Computed values

* second transition structure in the aqueous cleavage of the Ge-Si bond of Ge(SiH₃)₂(OH)-SiH₃ (a cluster model of SiGe) by HF₂⁻ in the presence of NH₄⁺, 3 further explicit waters, etchant at 1 mol/L, its parts already together, direct path with no adduct; at this point: 2 H transfers: B3LYP-D4/C-PCM interatomic distance r(Ge-Si) for the bond to the departing group 3.972 Å, unsigned wavenumber of the imaginary mode 1038 1/cm
* first intermediate in the aqueous cleavage of the Ge-Si bond of Ge(OH)2-Si on an edge of a ten-atom cage cut from silicon and capped with H, as on a (100) face, with Si elsewhere (a cluster model of SiGe) by F⁻, 3 further explicit waters, etchant at 1 mol/L, associative path; at this point: adduct: B3LYP-D4/C-PCM interatomic distance r(Ge-Si) for the bond to the departing group 2.398 Å, new Ge–F bond length 2.141 Å, entering group–reaction centre–leaving group bond angle 87 degrees
* GeH(SiH₃)₂-SiH₃ cluster model of SiGe at the second transition state of germanium–silicon bond scission by NH₂O⁻ in aqueous medium, 3 further explicit waters, etchant at 1 mol/L, direct path with no adduct; at this point: Ge-O forms and H transfer: B3LYP-D4/C-PCM interatomic distance r(Ge-Si) for the bond to the departing group 4.403 Å, unsigned wavenumber of the imaginary mode 1258 1/cm, forming Ge–O bond distance 2.442 Å, angle between the incoming and leaving groups at the reaction center 43 degrees
* intermediate II of the aqueous-phase, NH₃-assisted hydrolysis of Ge–Si in Ge(OH)₃–SiH₃ (SiGe cluster), 3 further explicit waters, etchant at 1 mol/L, associative path; at this point: with the bond broken and a new group on the center: B3LYP-D4/C-PCM interatomic distance r(Ge-Si) for the bond to the departing group 4.255 Å
* first intermediate in the aqueous oxidation of the Ge-Si bond of Ge(OH)2-Si on an edge of a ten-atom cage cut from silicon and capped with H, as on a (100) face, with Si elsewhere (a cluster model of SiGe) by H2O2, 3 further explicit waters, etchant at 1 mol/L, multistep oxidation; at this point: with the bond whole: B3LYP-D4/C-PCM interatomic distance r(Ge-Si) for the bond to the departing group 2.746 Å
* the first transition state in the aqueous cleavage of the Ge-Si bond of Ge(OH)-Si at a corner of a ten-atom cage cut from silicon and capped with H, as on a (111) face, with Si elsewhere (a cluster model of SiGe) by OH⁻, 3 further explicit waters, etchant at 1 mol/L, associative path; at this point: Ge-O forms: B3LYP-D4/C-PCM interatomic distance r(Ge-Si) for the bond to the departing group 2.486 Å, unsigned wavenumber of the imaginary mode 77 1/cm, forming Ge–O bond distance 2.428 Å, angle between the incoming and leaving groups at the reaction center 174 degrees
* the third transition state in the aqueous oxidation of the Ge-Si bond of Ge(OH)2F-SiH3 (a cluster model of SiGe) by HO2⁻, 3 further explicit waters, etchant at 1 mol/L, multistep oxidation; at this point: Ge-O forms, Ge-Si breaks, O-O breaks and H transfer: B3LYP-D4/C-PCM interatomic distance r(Ge-Si) for the bond to the departing group 2.797 Å, unsigned wavenumber of the imaginary mode 322 1/cm, forming Ge–O bond distance 2.484 Å, angle between the incoming and leaving groups at the reaction center 38 degrees
* solvated intermediate in oxidation of the Ge-Si bond of cluster Ge(SiH₃)₃-SiH₃ (SiGe model) by ClO⁻ in aqueous solution, 3 further explicit waters, etchant at 1 mol/L, multistep oxidation; at this point: with the bond whole: B3LYP-D4/C-PCM interatomic distance r(Ge-Si) for the bond to the departing group 2.405 Å